| Compound | Symmetry | Case | Theory | Remark | Result | experiment |
|---|---|---|---|---|---|---|
| WNbS₂Se₂ | Pm | - | LDA | - | near-Fermi-level density of states (DOS, window half-width ≈ 0.4 eV) 0.441 states/eV per atom | - |
| Ag2TaNbO6 | R-3 | 1 + 1 superlattice | MACE-MPA-0 (machine-learned potential) | - | VRH shear modulus G 69.84 GPa; polycrystalline Young's modulus (Hill) 183.5 GPa; max. Γ phonon freq. (computed cell) 867.5 1/cm; polycrystalline Poisson's ratio ν (Hill average) 0.314; speed of sound (longitudinal, polycrystalline) 5.765 km/s; aggregate shear-wave velocity V_S 3.003 km/s | - |
| Ga₃Al₃P₂As₂Sb₂ | Pc | m/n superlattice, m = 2, n = 2 | PBEsol | doubtful | average electron effective mass 0.38 m_e | - |
| InS | - | 2D form | HSE06@PBE | - | calculated direct band gap 2.791 eV | - |
| Ge2STe | Pmc21 | - | rVV10 | - | mean atomic volume 26.5 Å3/atom | - |
| BiSbSe₃ | - | 2D form, two monolayers stacked with a 180° twist, selenium above antimony | PBEsol+D3 | - | interlayer binding energy of the bilayer 0.450 J/m² | - |
| ordered In₀.₅Ga₀.₅P₀.₅As₀.₅ | Pm | m/n superlattice, m = 1, n = 1 | CHGNet 0.3.0+D3(BJ) (machine-learned potential) | - | mean atomic volume 23.7 Å3/atom | - |
| FeNiSeTe | P3m1 | 1 + 1 superlattice | r²SCAN | doubtful | near-Fermi-level density of states (DOS, window half-width ≈ 0.4 eV) 0.615 states/eV per atom; DOS spin polarization near E_F -30.20 %; largest single-site spin moment (m_max) 2.994 μB | - |
| BiSbSeTe₂ | - | 2D form, two monolayers stacked with a 180° twist, tellurium above selenium | r2SCAN+rVV10 | doubtful | valence band maximum below the vacuum level 5.07 eV | - |
| ordered In₀.₅Ga₀.₅Te | - | 2D form | r2SCAN+D3(BJ) | - | calculated direct band gap 1.780 eV | - |
| CsCl-type CsBr | Pm-3m | - | PET-OMat-S (machine-learned potential) | - | mean atomic volume 42.4 Å3/atom | - |
| Nb₄CN₂ | I4̄m2 | - | PBEsol | - | near-Fermi-level density of states (DOS, window half-width ≈ 0.4 eV) 0.452 states/eV per atom | - |
| WMoTa₂CN | P2/m | m/n superlattice, m = 2, n = 2 | SCAN | doubtful: it includes the strain energy of another functional's geometry | formation energy -0.41 eV per atom | - |
| LaGe₂ | P6/mmm | - | r²SCAN | - | lattice parameter a 4.411 Å; unit-cell parameter c 4.301 Å; volumetric mass density 6.511 g/cm^3; average nearest-neighbor distance 2.809 Å; average distance between La and its 12 nearest neighbours 3.333 Å | LaGe2 (α-ThSi2 type, I41/amd): density 7.059 g/cm³ (pycnometric) |
| VAl₂SbO₈ | P3m1 | m/n superlattice, m = 1, n = 1 | PET-OMat-S (machine-learned potential) | - | max. Γ phonon freq. (computed cell) 1060 1/cm | - |
| Al₄GaInP₂As₄ | Pmm2 | m/n superlattice, m = 2, n = 2 | LDA | - | m_h* (harmonic average over directions) 0.191 m_e | - |